With HSE06 hybrid DFT, we obtain for a vacant O site near the interface of (001)-oriented monoclinic ZrO₂ on amorphous SiO₂ (5.9 Å into the monoclinic ZrO₂ layer from interface 1, 3-fold coordinated by Zr) (remark: one site in one model; this method missed its lab check) a height of the +2/+1 charge-state transition level above the valence band maximum of monoclinic ZrO₂ of 3.57 eV, a depth of the +2/+1 charge transition level (CTL) below the CB edge of monoclinic ZrO₂ of 1.64 eV, a Fermi level above the amorphous SiO₂ VBM at which charge states +2 and +1 have equal formation energy of 4.13 eV, a CTL (+2/+1) depth below the a-SiO₂ CBM of 3.34 eV, a height of the +1/0 charge-state transition level above the valence band maximum of monoclinic ZrO₂ of 4.06 eV and a depth of the +1/0 charge transition level (CTL) below the CB edge of monoclinic ZrO₂ of 1.15 eV.